crystal, system, theory, remark, result
hydroxylated (-111) surface of monoclinic HfO2 with 2.3 terminal and 2.3 bridging OH groups per nm², "Si atom (bonded to 3 H, and to O of the surface) of intact adsorbed SiH4, adsorption density 0.76 nm⁻²", HSE06 ΔSCF on r2SCAN+rVV10 geometries, not checked against measurements, core-level Si 2p3/2 binding-energy shift (relative to Si bonded to 4 H in gaseous SiH4) -1.04 eV
a-SiO2 functionalized with OH at 4.1 groups/nm², "Si atom (in C3H9OSi; bonded to O and 2 C, and to O of the surface) of the adsorbed product of the step O-H* + SiMe3(OMe) → O-SiMe2(OMe)* + CH4, adsorption density 0.69 nm⁻²", HSE06 ΔSCF on r2SCAN+rVV10 geometries, "not checked against measurements; one small patch, and a learned potential made the glass; the surface is metastable, as it has a lower form; the product may have lower forms", core-level Si 2p3/2 binding-energy shift (relative to Si bonded to O and 3 C in gaseous SiMe3(OMe)) 1.06 eV
Si(100)-(2×1) slab with one OH at the same end of every dimer in a row and one H at the opposite end, "Si atom (in SiH3; bonded to 3 H, and to O of the surface) of reacted Si2H6 (split into SiH3 (on Si) and H4OSi (with OH from the slab, with no bond to the surface)), adsorption density 0.85 nm⁻²", r2SCAN ΔSCF on r2SCAN+rVV10 geometries, not checked against measurements; other products may be lower, core-level Si 2p3/2 binding-energy shift (relative to Si bonded to 3 H and Si in gaseous Si2H6) -0.78 eV; initial-state part of the Si 2p3/2 shift (relative to Si bonded to 3 H and Si in gaseous Si2H6) 0.11 eV; final-state (screening) part of the Si 2p3/2 shift (relative to Si bonded to 3 H and Si in gaseous Si2H6) -0.89 eV
bare (0001)-oriented ruthenium surface, "Si atom (bonded to 2 F, and to 3 Ru of the surface) of intact adsorbed SiF2, adsorption density 0.99 nm⁻²", PBEsol ΔSCF on r2SCAN+rVV10 geometries, not checked against measurements, "core-level Si 2p3/2 binding-energy shift (relative to Si bonded to 2 F in gaseous SiF2, after adding the adsorbate-free surface's work function) -4.60 eV"
"hydroxylated α-Al2O3(0001), with 15.3 bridging OH per nm²", "Si atom (in ClH2Si; bonded to 2 H and Cl, and to O of the surface) of the adsorbed product of the step O-H* + SiH2Cl2 → O-SiH2Cl* + HCl, coverage 0.73 per nm²", PBEsol ΔSCF on r2SCAN+rVV10 geometries, not checked against measurements; the product may have lower forms, core-level Si 2p3/2 binding-energy shift (relative to Si bonded to 2 H and 2 Cl in gaseous SiH2Cl2) -2.49 eV